DFT results

| Crystal | System | Method | Remark | Initial-state gallium 1s core-electron binding energy minus its mean value in the film without defects [eV] | Initial-state Ga 1s core-level binding energy shift relative to the same atom in the defect-free structure [eV] |
|---|---|---|---|---|---|
| a-InGaO (In:Ga = 1:2) | Ga atom (bonded to 5 O; 3.81 Å from the defect) at an O vacancy holding one H (charge +1; as H on metal; the missing O was bonded to 1 In and 3 Ga; nearest metals Ga at 1.9 Å, Ga at 1.9 Å, Ga at 2.4 Å, In at 2.7 Å and Ga at 3.2 Å) | r2SCAN | not checked against measurements; a learned potential made the glass; without the cell's charged background, about 0.2 eV higher per unit of positive charge; with the core hole its sign may differ | 0.16 | 0.23 |
| a-InGaO (In:Ga = 1:5) | Ga atom (bonded to 4 O and 1 H; to 5 O without the defect; 1.90 Å from the defect) at an O vacancy holding two H (charge 0; as two H on metals; the missing O was bonded to 3 Ga; nearest metals Ga at 2.0 Å, Ga at 2.1 Å, Ga at 2.5 Å, Ga at 3.4 Å and In at 3.5 Å) | r2SCAN | not checked against measurements; a learned potential made the glass; with the core hole its sign may differ | 0.60 | 0.30 |
| amorphous Ga-Zn oxide (Ga:Zn = 5:1) | Ga atom (bonded to 4 O; 2.52 Å from the defect) at an O vacancy holding two H (charge 0; as two H on metals; the missing O was bonded to 3 Ga; nearest metals Ga at 1.7 Å, Ga at 1.9 Å, Ga at 2.3 Å, Ga at 3.3 Å and Ga at 3.4 Å) | r2SCAN | not checked against measurements; a learned potential made the glass; with the core hole its sign may differ | 0.41 | 0.02 |
| amorphous indium gallium zinc oxide with an atomic ratio of In:Ga:Zn = 3:2:1 | Ga atom (bonded to 4 O; 3.07 Å from the defect) at an O vacancy (charge +2; the missing O was bonded to 2 In, 1 Ga and 1 Zn; nearest metals In at 2.5 Å, Zn at 2.5 Å, In at 2.6 Å, Ga at 3.1 Å and Ga at 3.1 Å) | r2SCAN | not checked against measurements; a learned potential made the glass; without the cell's charged background, about 0.2 eV higher per unit of positive charge; with the core hole its sign may differ | -0.06 | -0.02 |